First-principles data

HSE06 run on YAG (Y3Al5O12) (Ia-3d), Rh on Al's site, on the 16a site with 6 O neighbours at a mean 1.92 Å (remark: less sure for a partly filled d or f shell; the host's gap may be too narrow) finished: (+/2+) double donor level above the valence band = 0.55 eV, (+/2+) double donor level below the conduction band = 5.73 eV, (0/+) donor level above the valence band = 1.82 eV, (0/+) donor level below the conduction band = 4.46 eV, (-/0) acceptor level above the valence band = 4.93 eV, (-/0) acceptor level below the conduction band = 1.36 eV
ωB97M-V//r²SCAN+rVV10 run on hydroxylated α-Al2O3(0001) with 15.3 bridging OH/nm², reaction O-H* + Ta(NtBu)(NEt2)3 → O-Ta(NtBu)(NEt2)2* + HNEt2 (first ligand exchange), 1.37 nm² surface cell (remark: r2SCAN+rVV10 missed its lab check on barriers; includes a rearrangement after desorption) finished: energetic span of the reaction path, desorption included (largest rise from any state to a later one) = 1.05 eV
DLPNO-CCSD(T)/CBS//B3LYP-D4 plus ωB97M-V/SMD solvation with no outer waters run on the aqueous equilibrium [Ru(C2H4NO2)(H2O)4]⁺ + C2H4NO2⁻ ⇌ [Ru(C2H4NO2)2(H2O)2] + 2 H2O, ligand, in any protonation state: glycinate (remark: the same calculation in ωB97M-V/SMD missed its lab check; the method's mean absolute error on like measurements is 9.5 log units) finished: log10 of the stability constant at 25 °C = 17.2
HSE06 on r²SCAN geometries run on amorphous In-Zn oxide (In:Zn = 5:1), O atom (bonded to 3 In and 1 Zn at 2.04 to 2.22 Å), defect-free, quenched sample 5 (remark: such values missed their lab check; a learned potential made the glass; the sign means little, as η is near 1) finished: ¹⁷O QCC (C_Q) = 2.45 MHz